{"compound": "(11-21)-oriented InPdY surface", "space_group": "P-62m, #189", "method": "r2SCAN", "surface energy γ [J m⁻²]": 1.14}
{"compound": "(011)-oriented Ir5Y2B4 surface", "space_group": "Fmmm, #69", "method": "PBEsol", "surface energy γ [J m⁻²]": 2.23}
{"compound": "(112)-oriented Cu3AsTe4 surface", "space_group": "I-42m, #121", "method": "r2SCAN+rVV10", "surface energy γ [J m⁻²]": 0.45}
{"compound": "(20-21)-oriented InZnON surface", "space_group": "P3m1, #156", "method": "r2SCAN+rVV10", "surface energy γ [J m⁻²]": 1.53}
{"compound": "(111)-oriented Ir5Nb3 surface", "space_group": "Cmmm, #65", "method": "r2SCAN", "surface energy γ [J m⁻²]": 2.82}
{"compound": "(011)-oriented ScHgCsTe3 surface", "space_group": "Cmcm, #63", "method": "r2SCAN+rVV10", "surface energy γ [J m⁻²]": 0.37}
{"compound": "(110)-oriented Tl5Ho3 surface", "space_group": "Cmcm, #63", "method": "r2SCAN", "surface energy γ [J m⁻²]": 0.78}
{"compound": "silver subfluoride (Ag2F)", "space_group": "P-3m1", "system": "(01-11) surface", "method": "r2SCAN+rVV10", "surface energy γ [J m⁻²]": 0.83}